DFT results

Within r2SCAN meta-GGA, substitutional arsenic on the phosphorus site (AsP) (site 2 of 2) in Sr8AuP5 in No. 82 (substituted fraction x = 1/10) is found to have a lattice parameter a of 9.366 Å, a unit cell dimension c of 9.270 Å, an average distance from the dopant site to its 8 nearest neighbors of 3.248 Å and a lattice volume change on a per-atom basis of 0.633 %.
Within r2SCAN+rVV10, Ir6Al2B(111) surface in No. 225 (9.1 Å thick) is found to have a computed Eg of 0.0 eV.
Within r2SCAN+SOC, BaPtGa3 in C2/c is found to have a density of states within about 0.4 eV of the Fermi energy of 0.413 states/eV per atom.
NiSe in No. 176 was studied in PBEsol+DMFT, where its largest long-lived d-shell local moment in the paramagnetic state equals 0.080 μB, its max. d-shell μ_inst equals 1.073 μB and its quasiparticle mass renormalization equals 1.391.
Mg7ZnSeTe7 in No. 25 was studied in PET-OMat-S (machine-learned potential), where its GH equals 12.37 GPa, its Hill-averaged Young's modulus equals 33.31 GPa, its highest Gamma-point phonon wavenumber of the calculated cell equals 282.8 cm-1, its formation energy referenced to the Pmm2 phases of Mg8SeTe7 and Zn8SeTe7 equals 4.737 meV atom⁻¹, its Poisson's ratio (Hill) equals 0.346 and its aggregate compressional wave velocity VP equals 3.714 km/s.
Within RS-DDH, MgCd3Zn2O6 in No. 8 is found to have a computed width of the largest electronic gap close to EF of 2.185 eV and a computed gap between the highest occupied and lowest unoccupied levels of 2.185 eV.
The (110) surface of HfPd2Ag in P4/mmm (12.0 Å film) was studied in N12 (remark: doubtful: it includes the strain energy of another functional's geometry), where its surface energy γ equals 1.5 J/m^2.
Within r2SCAN+rVV10, Zr2TiPdTe8 in Pm is found to have an E_f of -0.8 eV atom⁻¹.
BaRu2O6 in No. 55 was studied in HSE06 hybrid DFT, where its computed Eg equals 0.0 eV.
The (11-20) surface of Fe2CoNi3 in P-3m1 (4.9 Å film) was studied in HSEsol, where its computed Eg equals 0.0 eV.
Within DFT (PBEsol), substitutional tantalum on the hafnium site (TaHf) in MnHfF6 in No. 225 (substituted fraction x = 1/4) is found to have a substitution energy E_sub of 4.1 eV.
Within DFT (PBEsol), Ru3CoNi2(010) surface in No. 8 (5.2 Å thick) is found to have a net magnetization of 0.4 μ_B/atom.
Lithium at a substitutional site (LiGe) (site 1 of 2) in 4H-Ge (substituted fraction x = 1/32) was studied in DFT-LDA (remark: doubtful), where its substitution energy E_sub equals 1.3 eV.
Within MS2, Hf2Ni(101) surface in No. 140 (10.0 Å thick) is found to have a density of states within about 0.2 eV of the Fermi energy of 1.064 states/eV per atom.
Substitutional arsenic on the silicon site (AsSi) (next to 3 Ge and 1 Si) in Ge3Si in No. 5 (substituted fraction x = 1/6) was studied in DFT (PBEsol), where its substitution energy E_sub equals 0.3 eV.
Within DFT (PBEsol), Ga2BN2P(100) surface in No. 44 (9.6 Å thick) is found to have a surface energy γ of 1.2 J/m^2.
Substitutional copper on the magnesium site (CuMg) in Mg2InSbN4 in No. 31 (substituted fraction x = 1/8) was studied in PBEsol+D3, where its total spin moment per cell equals 1 μB and its largest on-site spin moment equals 0.453 μB.
U2Co2Sn in No. 127 was studied in PBEsol+SOC (remark: doubtful), where its net magnetization equals 0.1 μ_B/atom.
Within rVV10, a sheet of HfZr2S3Se3 in R3 (2 layers) (remark: doubtful) is found to have an IP of 6.0 eV.
post-perovskite CaSnO3 was studied in r2SCAN+D3(BJ)-ATM, where its computed minimum direct band gap equals 3.396 eV.
Within r2SCAN meta-GGA, a (100) thin film of LaVO3 (≈8 Å thick, O → S substitution at the outermost O sites) is found to have a largest on-site spin moment of 1.590 μB.
Within r2SCAN meta-GGA, Au2Cu(001) surface in No. 139 (11.4 Å thick) (remark: doubtful) is found to have a density of states within about 0.2 eV of the Fermi energy of 0.243 states/eV per atom.
Ga substituting for Fe in FeSO4 in Pnma (1 in 8) was studied in PBEsol0 (remark: doubtful), where its computed width of the largest electronic gap close to EF equals 2.173 eV.
Within r2SCAN meta-GGA, Sr2Cu(010) surface in No. 62 (8.6 Å thick) is found to have a mean nearest-neighbour distance of 2.873 Å, a distance between the top and bottom atomic planes of the slab of 6.528 Å and a smallest interatomic separation of 2.396 Å.